Computed values

Formula & Case & Theory & Remark & ¹⁷O C_Q [MHz] \\
\hline
InGaZnO$_4$ in the amorphous state & O atom (bonded to 1 In and 2 Ga; 3.49 Å from the defect) at an O vacancy holding one H (charge -1; as H on metal; the missing O was bonded to 1 In and 2 Zn; nearest metals Zn at 1.9 Å, In at 2.2 Å, Zn at 2.4 Å, Ga at 3.0 Å and Zn at 3.5 Å) & HSE06 on r2SCAN geometries & such values missed their lab check; a learned potential made the glass; metals trap two of the electrons, and in HSE06 such forms are almost never as stable as charge +1 & 3.80 \\